First-principles data

Compound  Space group  Case  Theory  Theoretical smallest direct gap [eV]  experiment
chalcopyrite-type CuPN2  -  ε_[001] = -2.4%, uniaxial  HISS  4.396  -
CdGeP2 chalcopyrite  -  ε_[001] = -1.5%, uniaxial  DFT (r2SCAN)  1.256  unstrained CdGeP2 (I-42d): band gap 1.8 eV (0 K)
KAsTe2  R3m  -  DFT (r2SCAN)  1.365  -
HfS2  Fd-3m  -  mBJ  1.548  -